First-principles data

Zr3Ti3SiAs2 (space group P-62m) by r2SCAN → ε_2^inter(0.5 eV) 37, ε_2^inter(0.75 eV) 36, ε_2^inter(1 eV) 35, ε_2^inter(1.25 eV) 33, ε_2^inter(1.5 eV) 41, ε_2^inter(2 eV) 24
lanthanum europium hydride (LaEuH5) (space group I4_1md) by r2SCAN → ε_2^inter(0.5 eV) 8.8, ε_2^inter(0.75 eV) 4.7, ε_2^inter(1 eV) 4.1, ε_2^inter(1.25 eV) 2.0, ε_2^inter(1.5 eV) 1.2, ε_2^inter(2 eV) 2.2
Sc-Mg-In compound Sc6MgIn (space group P4/mmm) by r2SCAN → ε_2^inter(0.5 eV) 55, ε_2^inter(0.75 eV) 49, ε_2^inter(1 eV) 34, ε_2^inter(1.25 eV) 30, ε_2^inter(1.5 eV) 20, ε_2^inter(2 eV) 13
SrPdSnSi2 (space group I4mm) by r2SCAN → ε_2^inter(0.5 eV) 46, ε_2^inter(0.75 eV) 27, ε_2^inter(1 eV) 36, ε_2^inter(1.25 eV) 16, ε_2^inter(1.5 eV) 13, ε_2^inter(2 eV) 15
BaPdInSn2 (space group I4mm) by r2SCAN → ε_2^inter(0.5 eV) 114, ε_2^inter(0.75 eV) 78, ε_2^inter(1 eV) 35, ε_2^inter(1.25 eV) 21, ε_2^inter(1.5 eV) 16, ε_2^inter(2 eV) 12
Ti5Ge2As2 (space group Cmce) by r2SCAN → ε_2^inter(3 eV) 14, ε_2^inter(5 eV) 11
Ba-Rh compound BaRh (space group R-3m) by r²SCAN+rVV10 → ε_2^inter(3 eV) 12, ε_2^inter(5 eV) 3.9
Ta-Au-Zn compound TaAuZn2 (space group P4mm) by r2SCAN → ε_2^inter(3 eV) 18, ε_2^inter(5 eV) 11
magnesium zirconium carbide (MgZr3C) (space group Cmcm) by r2SCAN → ε_2^inter(3 eV) 12, ε_2^inter(5 eV) 7.0
Ti-Fe-Ru compound Ti6Fe5Ru (space group Immm) by r2SCAN → ε_2^inter(0.5 eV) 19, ε_2^inter(0.75 eV) 18, ε_2^inter(1 eV) 18, ε_2^inter(1.25 eV) 18, ε_2^inter(1.5 eV) 22, ε_2^inter(2 eV) 36
Pd3PtAu2 (space group P4/mmm) by r2SCAN → ε_2^inter(0.5 eV) 87, ε_2^inter(0.75 eV) 65, ε_2^inter(1 eV) 41, ε_2^inter(1.25 eV) 31, ε_2^inter(1.5 eV) 25, ε_2^inter(2 eV) 17
HfZrAl2 (space group P4/mmm) by r2SCAN → ε_2^inter(3 eV) 14, ε_2^inter(5 eV) 9.9
Ti-Cu-Ga compound Ti4CuGa (space group Cmmm) by r2SCAN → ε_2^inter(0.5 eV) 23, ε_2^inter(0.75 eV) 21, ε_2^inter(1 eV) 30, ε_2^inter(1.25 eV) 28, ε_2^inter(1.5 eV) 28, ε_2^inter(2 eV) 25
NiRuAl2 (space group Fm-3m) by r2SCAN → ε_2^inter(0.5 eV) 44, ε_2^inter(0.75 eV) 32, ε_2^inter(1 eV) 25, ε_2^inter(1.25 eV) 21, ε_2^inter(1.5 eV) 19, ε_2^inter(2 eV) 15
Ca2Pd4Zn5 (space group Fmmm) by r2SCAN → ε_2^inter(0.5 eV) 75, ε_2^inter(0.75 eV) 47, ε_2^inter(1 eV) 52, ε_2^inter(1.25 eV) 33, ε_2^inter(1.5 eV) 22, ε_2^inter(2 eV) 11
Au-Al compound AuAl (space group Pnma) by r2SCAN → ε_2^inter(3 eV) 16, ε_2^inter(5 eV) 4.8